DFT results

Q: What does r2SCAN meta-GGA give for Nb2Ru2GeSi (Pmc2_1, orthorhombic)?
A: The D(E) averaged from about 0.4 eV below to about 0.4 eV above EF is 0.624 states/eV per atom.

Task: estimate the HSE06 hybrid DFT result for WCrSi4C6 (P3m1, trigonal) ((0001) in-plane biaxial strain of +0.8%).
Answer: D(E) averaged from about 0.4 eV below to about 0.4 eV above EF 0.134 states/eV per atom, spin polarization near the Fermi level 19.51 % and largest on-site spin moment 2.378 μB

Q: What does r2SCAN meta-GGA give for TiWS2Se2 (P-3m1, trigonal) ((0001) in-plane biaxial strain of +0.5%)?
A: The D(E) averaged from about 0.4 eV below to about 0.4 eV above EF is 0.257 states/eV per atom.

Task: estimate the DFT (PBEsol) result for NbVN2 (Pmm2, orthorhombic).
Answer: D(E) averaged from about 0.4 eV below to about 0.4 eV above EF 0.191 states/eV per atom and energy relative to the ordered Imm2 structure 16.79 meV/atom

Task: estimate the rev-vdW-DF2 result for NbSe2 (P6_3/mmc, hexagonal).
Answer: D(E) averaged from about 0.4 eV below to about 0.4 eV above EF 0.618 states/eV per atom

Task: estimate the HSE06 hybrid DFT result for Ti2Nb3CrN6 (P3m1, trigonal).
Answer: D(E) averaged from about 0.4 eV below to about 0.4 eV above EF 0.320 states/eV per atom, spin polarization near the Fermi level -5.54 % and largest on-site spin moment 2.431 μB

Task: estimate the PBEsol+SOC result for NbMoO5 (P4/n) (on the lattice of VMoO5).
Answer: D(E) averaged from about 0.4 eV below to about 0.4 eV above EF 0.359 states/eV per atom

Task: estimate the r2SCAN meta-GGA result for Ti2NbNi3Cu3Al3 (Imm2, orthorhombic) (at 10 GPa).
Answer: D(E) averaged from about 0.4 eV below to about 0.4 eV above EF 0.329 states/eV per atom

Task: estimate the r2SCAN meta-GGA result for HfNb2Pd15Si3 (Cmmm, orthorhombic) (under uniaxial strain of -1.6% in the [010] direction).
Answer: D(E) averaged from about 0.4 eV below to about 0.4 eV above EF 0.580 states/eV per atom, strain energy 2.777 meV/atom and σ (uniaxial, tension positive) -3.873 GPa

Task: estimate the r2SCAN meta-GGA result for YZrTiNi9 (R3m, rhombohedral) (+2% (0001) biaxial strain, out-of-plane dimension fixed).
Answer: D(E) averaged from about 0.4 eV below to about 0.4 eV above EF 1.077 states/eV per atom, strain energy 13.16 meV/atom and average in-plane normal stress (+ tensile, − compressive) 7.612 GPa

Q: What does DFT (PBEsol) give for C14 TiCr2 ((0001) in-plane biaxial strain of -3%)?
A: The D(E) averaged from about 0.4 eV below to about 0.4 eV above EF is 0.804 states/eV per atom, the strain energy is 24.95 meV/atom and the average in-plane normal stress (+ tensile, − compressive) is -9.810 GPa.

Q: What does DFT (PBEsol) give for Mg4Hf4Cu3AgCd4 (P-43m, cubic) (remark: doubtful)?
A: The D(E) averaged from about 0.4 eV below to about 0.4 eV above EF is 0.388 states/eV per atom.

Q: What does rev-vdW-DF2 give for ZnS2C2Se6F6 (R-3, rhombohedral) (at 2 GPa)?
A: The D(E) averaged from about 0.4 eV below to about 0.4 eV above EF is 0.140 states/eV per atom.

Task: estimate the r2SCAN meta-GGA result for PdNi3 (Imm2) (spins alternating (100) planes).
Answer: D(E) averaged from about 0.4 eV below to about 0.4 eV above EF 1.758 states/eV per atom and largest on-site spin moment 0.801 μB

Task: estimate the DFT-LDA result for W3VS6Se2 (P3m1, trigonal) (at 1 GPa).
Answer: D(E) averaged from about 0.4 eV below to about 0.4 eV above EF 0.185 states/eV per atom, spin polarization near the Fermi level -8.56 % and largest on-site spin moment 0.601 μB

Task: estimate the AM05 result for Ru4CoPtAl6 (P4/mmm, tetragonal) ((001) in-plane biaxial strain of -1%).
Answer: D(E) averaged from about 0.4 eV below to about 0.4 eV above EF 0.592 states/eV per atom